* Ba₂CuZnFe₂F₁₄ in C2/c: r²SCAN+U closest Cu–F contact distance 1.91 Å, closest Fe–F contact distance 1.92 Å, closest Zn–F contact distance 2.07 Å, closest Ba–F contact distance 2.64 Å
* C₃H₄N₂O₂ in C2/c: HSE06 calculated electronic band gap 5.56 eV
* Ac₃Re₂O₁₀ in C2/m: HSE06 calculated electronic band gap 1.25 eV
* FeCoP₂ in Pmc2₁: r2SCAN average Fe Bader charge 0.37 e, average Co Bader charge 0.22 e, average P Bader charge -0.30 e
* B2 TbTl: r2SCAN (remark: metallic, and in good metals electrons carry most of the heat) B/G 3.10, longitudinal wave velocity 2.80 km/s, speed of sound (transverse waves) 1.33 km/s, average acoustic velocity 1.49 km/s, Debye temperature θ_D 148 K, theoretical minimum κ_L 0.34 W/(m·K)
* La₁₀Bi₃Te₃ in P-62m: r²SCAN+rVV10 orbital-resolved DOS at E_F for La 5d (eV⁻¹ per La atom) 0.89, orbital-resolved DOS at E_F for La 4f (eV⁻¹ per La atom) 0.091, orbital-resolved DOS at E_F for Bi 6s (eV⁻¹ per Bi atom) 0.004, orbital-resolved DOS at E_F for Bi 6p (eV⁻¹ per Bi atom) 0.085, orbital-resolved DOS at E_F for Te 5s (eV⁻¹ per Te atom) 0.005, orbital-resolved DOS at E_F for Te 5p (eV⁻¹ per Te atom) 0.055
* ZrNbAu2Ge4 in P4mm: r2SCAN Nb quadrupolar coupling magnitude 21.5 MHz, highest ν_NQR(Nb) 3.58 MHz
* Ca₃GaGe₃ in Imm2: r2SCAN modulus of elasticity in shear 37.0 GPa, Young's modulus 90.1 GPa, Poisson coefficient 0.22, density 4.06 g/cm^3, modulus of hydrostatic compression 52.4 GPa, universal anisotropy index A^U 0.24
* ordered Sc₂CTe₀.₅Se₀.₅ in P-6m2: r2SCAN ρλ along the worst axis 518 ×10⁻¹⁶ Ω m²
* TlAuPaTe₄ in P2₁/m: r²SCAN+rVV10 volume per atom 30.6 Å³/atom
* BaNi₄Si₄ in I4/m: r2SCAN bulk modulus B 117 GPa
* AgIn2GaSn in P4/nmm: r2SCAN spectral extent of optical hyperbolicity 0.00 eV, mean imaginary part of the interband dielectric function from 800 to 2500 nm 82